| Crystal | Space group | System | Method | Remark | Result |
|---|---|---|---|---|---|
| Sc2HfN2 | Immm, no. 71 | - | HSE06 | - | density of states within about 0.2 eV of the Fermi level 0.390 states/eV per atom |
| SrLaZn2Sb2 | P-3m1, no. 164 | - | vdW-DF-cx | - | density of states within about 0.2 eV of the Fermi level 0.531 states/eV per atom |
| Ir2CuNiAl4 | C222, no. 21 | - | HSE06 | - | density of states within about 0.2 eV of the Fermi level 0.244 states/eV per atom; shear modulus (Hill average) 101.6 GPa; Young's modulus (Hill average) 259.6 GPa; Poisson's ratio (Hill average) 0.278; longitudinal speed of sound in a polycrystal 5.825 km/s; transverse speed of sound in a polycrystal 3.230 km/s |
| TiMo2Ir | F-43m, no. 216 | - | LDA | - | density of states within about 0.2 eV of the Fermi level 0.816 states/eV per atom; mean Fermi velocity 3.348 10⁵ m/s |
| TaO | R-3m | on the lattice of VO | TM | - | density of states within about 0.2 eV of the Fermi level 0.346 states/eV per atom; mean Fermi velocity 9.531 10⁵ m/s |
| Cu7In | Fm-3m | on the lattice of Pt7In | vdW-DF-C09 | - | density of states within about 0.2 eV of the Fermi level 0.253 states/eV per atom |
| W2N | Pnnm, no. 58 | - | HISS+SOC | - | density of states within about 0.2 eV of the Fermi level 0.411 states/eV per atom |
| OsOI2 | Immm, no. 71 | - | LDA | - | density of states within about 0.2 eV of the Fermi level 0.381 states/eV per atom; mean Fermi velocity 5.914 10⁵ m/s |
| ordered HgS0.25Se0.25Te0.5 | R3m, no. 160 | with the lattice vectors of Cd4SSeTe2 | r2SCAN+SOC | - | density of states within about 0.2 eV of the Fermi level 0.033 states/eV per atom |
| NaCl-type InTe | - | - | BEEF-vdW | - | density of states within about 0.2 eV of the Fermi level 0.561 states/eV per atom; mean Fermi velocity 8.308 10⁵ m/s |
| EuAg2GaGe | I4mm, no. 107 | - | r2SCAN | - | density of states within about 0.2 eV of the Fermi level 1.120 states/eV per atom; spin polarisation near the Fermi level 67.56 %; shear modulus (Hill average) 32.00 GPa; Young's modulus (Hill average) 83.66 GPa; elastic constant C11 120.6 GPa; elastic constant C12 26.33 GPa |
| NiCu3Ag2 | P-3m1, no. 164 | [0001] axis strained uniaxially by +1% | LDA | - | density of states within about 0.2 eV of the Fermi level 0.472 states/eV per atom |
| NbGa | Cmcm, no. 63 | biaxially strained by -1.5% in the (010) plane | HSE06 | doubtful: the average over energy may be far from the value at the Fermi level itself, and can even change the other way | density of states within about 0.2 eV of the Fermi level 0.190 states/eV per atom |
| Zr2Fe2Al | Immm, no. 71 | [100] axis strained uniaxially by +3% | WC | - | density of states within about 0.2 eV of the Fermi level 0.751 states/eV per atom |
| V4CoAg | P4/mmm, no. 123 | - | PBEsol | - | density of states within about 0.2 eV of the Fermi level 1.107 states/eV per atom |
| WC-type NbN | - | biaxially strained by -2% in the (10-10) plane | HSE06 | - | density of states within about 0.2 eV of the Fermi level 0.039 states/eV per atom |
| Sn3C | P63mc, no. 186 | - | PBEsol | - | density of states within about 0.2 eV of the Fermi level 0.490 states/eV per atom |
| Ru2Ge | P-62m, no. 189 | - | PBEsol | - | density of states within about 0.2 eV of the Fermi level 0.885 states/eV per atom; shear modulus (Hill average) 85.81 GPa; Young's modulus (Hill average) 230.9 GPa; elastic constant C11 354.6 GPa; elastic constant C12 242.5 GPa; elastic constant C13 173.5 GPa |
| RuPt | P4/mmm, no. 123 | - | PBEsol | - | density of states within about 0.2 eV of the Fermi level 1.368 states/eV per atom; mean Fermi velocity 4.896 10⁵ m/s |
| D022 TaAl3 | - | +0.75% shear deformation between [100] and [001] | PBEsol | - | density of states within about 0.2 eV of the Fermi level 0.169 states/eV per atom; mean Fermi velocity 3.277 10⁵ m/s; energy relative to the unstrained cell 0.300 meV/atom; shear stress 0.824 GPa |
| ZrFe4Au | F-43m, no. 216 | biaxially strained by -1.5% in the (001) plane | HISS | - | density of states within about 0.2 eV of the Fermi level 0.395 states/eV per atom; spin polarisation near the Fermi level 13.71 %; largest spin moment on one atom 3.106 μB; energy relative to the unstrained cell 4.130 meV/atom; mean in-plane stress, positive in tension -3.361 GPa |
| VRu2Si | Fm-3m, no. 225 | - | WC | not the ground state | density of states within about 0.2 eV of the Fermi level 0.815 states/eV per atom; mean Fermi velocity 1.972 10⁵ m/s; spin polarisation near the Fermi level 75.15 %; largest spin moment on one atom 0.818 μB |
| Zr4InSiC2 | P-6m2, no. 187 | - | LDA | - | density of states within about 0.2 eV of the Fermi level 0.354 states/eV per atom |
| HfZrVN3 | P3m1, no. 156 | - | PBEsol | not the ground state; doubtful | density of states within about 0.2 eV of the Fermi level 0.501 states/eV per atom; shear modulus (Hill average) 162.8 GPa; Young's modulus (Hill average) 409.6 GPa; elastic constant C11 476.8 GPa; elastic constant C12 154.0 GPa; elastic constant C13 207.0 GPa |